Formula	Case	Method	Remark	O 1s binding energy shift without final-state effects, relative to the O average in the defect-free film [eV]	Initial-state oxygen 1s core-electron binding energy minus that of the same atom without the defect [eV]
amorphous In-Zn-O with In:Zn = 1:3	O atom (bonded to 1 In and 3 Zn; 3.33 Å from the defect) at an O vacancy with one H 3.5 Å away (charge -1; as H on metal; the missing O was bonded to 1 In and 3 Zn; the metals nearest to the vacant site are Zn at 1.5 Å, Zn at 2.0 Å, Zn at 2.1 Å, In at 2.1 Å and In at 3.5 Å)	r2SCAN meta-GGA	not checked against measurements; a learned potential made the glass; it may ionize in a larger cell; metals trap two of the electrons, and in HSE06 such forms are almost never as stable as charge +1; without the cell's charged background, about 0.2 eV higher per unit of positive charge; with the core hole its sign may differ	0.14	0.23